Simulation summary

PdAl (001) in P213, No. 198 (d_slab = 4.9 Å) was studied in SevenNet-l3i5 (machine-learned potential), where its surface energy equals 1.3 J/m^2.
SnO2 (0001) in P3121, No. 152 (d_slab = 8.3 Å) was studied in DFT-PBEsol, where its surface energy equals 0.5 J/m^2.
Mg2PtSi (10-10) in P63/mmc, No. 194 (d_slab = 3.7 Å) was studied in DFT-PBE (remark: doubtful), where its electronic density of states near the Fermi level (within about 0.2 eV) equals 0.459 states/eV per atom.
ordered K1.5Na0.5TeO3 in P-3, No. 147 was studied in DFT-PBEsol, where its ΔH_f equals -1.5 eV atom⁻¹.